{"compound": "surface reaction CHCHC(O)CHCCHC* + O* ⟶ CCHC(O)CHCCHC* + OH* on the Ru(0001) slab", "method": "r2SCAN+rVV10//rev-vdW-DF2", "remark": "not checked against measurements", "reaction energy with each species adsorbed separately [eV]": 0.41}
{"compound": "clean Mo(110) surface", "system": "reaction SiH3(NiPr2) → SiH2(NiPr2)* + H* (SiH3(NiPr2) = (diisopropylamino)silane) at a full inhibitor layer of aniline (bound by aniline → C6H6N* + ½ H2; 2.6 per nm²), less one molecule per cell,, supercell area of 1.54 nm²", "method": "r2SCAN+rVV10", "remark": "not checked against measurements; other bonds change too", "ΔEr for forming the adsorbed products from the non-interacting reactants [eV]": -4.22}